- Si(111) whose outermost Si atoms each hold one H, reaction Si-H* + SiMe3(NMe2) → Si-SiMe3* + HNMe2 (ligand exchange on a hydrogen-ended surface), A = 1.15 nm² per surface cell: ωB97M-V//r2SCAN+rVV10 with a CCSD(T) cluster correction (remark: not checked against measurements) activation energy from the adsorbed state 1.51 eV, transition-state energy relative to the separated reactants 1.06 eV, barrier for the back reaction of the adsorbed products 1.31 eV, overall kinetic barrier for reaction and desorption (largest cumulative climb between any state and a later one) 1.51 eV
- methylated amorphous SiO2 (a model of SiOCH), with 2.8 Si-CH3 and 1.4 OH per nm², reaction OH* + OctSH → C8H17S* + H2O (OctSH = 1-octanethiol), 2.90 nm² cell: optB88-vdW//r2SCAN+rVV10 (remark: r2SCAN+rVV10 missed its lab check on barriers; one patch of a glass that a learned potential made; the slab may have a lower form) activation barrier from the adsorbed state 1.54 eV, transition-state energy relative to the separated reactants 0.40 eV
- clean (001) surface of silicon with 2×1 periodicity, reaction BH3(g) → BH2* + H* (dissociative adsorption; BH2 goes to the Ge atom and H to the Si atom) at the two atoms of one dimer (bare Si and bare Ge), A = 2.36 nm² per surface cell: RPBE//r2SCAN+rVV10 (remark: r2SCAN+rVV10 missed its lab check on barriers) activation energy from the adsorbed state 0.12 eV, transition-state energy relative to the separated reactants -1.14 eV
- a-Si3N4 slab terminated by NH2 (4.3 nm⁻²) and NH (4.3 nm⁻²), reaction N-H* + SiMe2(C2H4CF3)(NMe2) → N-SiMe2(C2H4CF3)* + HNMe2 (SiMe2(C2H4CF3)(NMe2) = (dimethylamino)dimethyl(3,3,3-trifluoropropyl)silane), A = 1.16 nm² per cell: HSE06-D3(BJ)//r2SCAN+rVV10 (remark: r2SCAN+rVV10 missed its lab check on barriers; its edge-sharing tetrahedra may be unusually reactive; one patch of a glass that a learned potential made; the slab has a lower form) activation barrier from the adsorbed state 1.36 eV, transition-state energy relative to the separated reactants 0.46 eV